First-principles data

Task: estimate the r²SCAN result for Rh3Te2 (space group P21/m).
Answer: Bader volume averaged over Rh sites 16.9 Å3 and Bader volume averaged over Te sites 24.8 Å3

Task: estimate the r²SCAN result for Ba3Ga2GeSi (space group Imm2).
Answer: Bader volume averaged over Ba sites 30.9 Å3, Bader volume averaged over Ga sites 25.1 Å3, Bader volume averaged over Ge sites 37.0 Å3 and Bader volume averaged over Si sites 36.5 Å3